K3MgIr2O9 (P6_3/mmc) by r2SCAN meta-GGA -> average Bader charge of K 0.87 e, average Bader charge of Mg 1.78 e, average Bader charge of Ir 2.28 e, average Bader charge of O -0.99 e
Nb5Co4P4 (I4/m) by r2SCAN meta-GGA -> average Bader charge of Nb 1.02 e, average Bader charge of Co 0.01 e, average Bader charge of P -1.28 e
PrP3O9·3H2O (P-6) by r2SCAN meta-GGA -> average Bader charge of Pr 2.46 e, average Bader charge of H 0.62 e, average Bader charge of P 3.88 e, average Bader charge of O -1.49 e
MnNbS5 (P2_1/m) by r²SCAN+rVV10 -> average Bader charge of Mn 1.33 e, average Bader charge of Nb 1.86 e, average Bader charge of S -0.64 e
Ba3Pt2Au4 (C2/m) by r2SCAN meta-GGA -> average Bader charge of Ba 1.39 e, average Bader charge of Pt -0.85 e, average Bader charge of Au -0.61 e
Li2CdNpF8 (I-4) by r²SCAN+U -> average Bader charge of Li 0.92 e, average Bader charge of Cd 1.55 e, average Bader charge of Np 2.87 e, average Bader charge of F -0.78 e
Sc2IrGa (P4/mmm) by r2SCAN meta-GGA -> average Bader charge of Sc 1.55 e, average Bader charge of Ir -2.08 e, average Bader charge of Ga -1.02 e
LaIrAuSn2 (P2_1/m) by r2SCAN meta-GGA -> average Bader charge of La 1.63 e, average Bader charge of Ir -1.54 e, average Bader charge of Au -0.87 e, average Bader charge of Sn 0.39 e
K4N2Br3 (C2/c) by r²SCAN+rVV10 -> average Bader charge of K 0.84 e, average Bader charge of N -0.42 e, average Bader charge of Br -0.84 e
Hf4SnPN2 (P-6m2) by r2SCAN meta-GGA -> average Bader charge of Hf 1.68 e, average Bader charge of Sn -1.06 e, average Bader charge of P -1.65 e, average Bader charge of N -2.01 e
RbCoTiTe3 (P2_1/m) by r²SCAN+rVV10 -> average Bader charge of Rb 0.78 e, average Bader charge of Co 0.29 e, average Bader charge of Ti 1.51 e, average Bader charge of Te -0.86 e
K2BaCeO4 (P2/m) by r2SCAN meta-GGA -> average Bader charge of K 0.81 e, average Bader charge of Ba 1.49 e, average Bader charge of Ce 2.26 e, average Bader charge of O -1.34 e
MgNb2Ir3 (P4/mmm) by r2SCAN meta-GGA -> average Bader charge of Mg 1.61 e, average Bader charge of Nb 1.36 e, average Bader charge of Ir -1.45 e
LaRh6Ge3As (P-6m2) by r2SCAN meta-GGA -> average Bader charge of La 1.57 e, average Bader charge of Rh -0.38 e, average Bader charge of Ge 0.19 e, average Bader charge of As 0.13 e
CsLiPuS3 (P2_1/m) by r²SCAN+rVV10 -> average Bader charge of Cs 0.82 e, average Bader charge of Li 0.87 e, average Bader charge of Pu 1.96 e, average Bader charge of S -1.22 e
CaTi2TeO8 (C2/m) by r2SCAN meta-GGA -> average Bader charge of Ca 1.62 e, average Bader charge of Ti 2.32 e, average Bader charge of Te 3.53 e, average Bader charge of O -1.22 e
Y2HfAg (P4/mmm) by r2SCAN meta-GGA -> average Bader charge of Y 1.25 e, average Bader charge of Hf -1.15 e, average Bader charge of Ag -1.35 e
TlAl3(BO3)4 (R32) by r2SCAN meta-GGA -> average Bader charge of Tl 1.72 e, average Bader charge of Al 2.61 e, average Bader charge of B 2.43 e, average Bader charge of O -1.61 e
YSc4Pt5 (P4/mmm) by r2SCAN meta-GGA -> average Bader charge of Y 1.73 e, average Bader charge of Sc 1.68 e, average Bader charge of Pt -1.69 e
Tb2MnGa6 (Fm-3m) by r2SCAN meta-GGA -> average Bader charge of Tb 1.49 e, average Bader charge of Mn 0.27 e, average Bader charge of Ga -0.54 e
Ni7Sn (Fm-3m) by r2SCAN meta-GGA -> average Bader charge of Ni -0.08 e, average Bader charge of Sn 0.57 e
Al(OH)2Br·2H2O (C2/c) by r²SCAN+rVV10 -> average Bader charge of Al 2.61 e, average Bader charge of O -1.39 e, average Bader charge of H 0.61 e, average Bader charge of Br -0.71 e
MnV4S8 (P63/mmc) by r2SCAN meta-GGA -> average Bader charge of Mn 1.30 e, average Bader charge of V 1.47 e, average Bader charge of S -0.90 e
C2H4BrN3 (P2_1/c) by r²SCAN+rVV10 -> average Bader charge of C 1.13 e, average Bader charge of H 0.37 e, average Bader charge of N -0.99 e, average Bader charge of Br -0.75 e